formula & symmetry & case & theory & remark & result \\
\hline
Ni & Fm-3m & in tension along [100], other stresses relaxed & PBEsol & past the first instability in PBEsol & strain energy at 30% tensile strain 436.6 meV per atom; strain energy at 32.5% tensile strain 494.6 meV per atom; strain energy at 35% tensile strain 553.2 meV per atom; strain energy at 37.5% tensile strain 612.0 meV per atom; strain energy at 40% tensile strain 670.5 meV per atom; strain energy at 42.5% tensile strain 728.3 meV per atom \\
ZrO₂ & Pca2₁ & polar orthorhombic structure, axes b < c < a, in tension along [100], other stresses relaxed & r2SCAN & - & strain energy at 5.6% tensile strain 25.4 meV per atom; strain energy at 6.2% tensile strain 25.2 meV per atom; strain energy at 7.5% tensile strain 24.1 meV per atom \\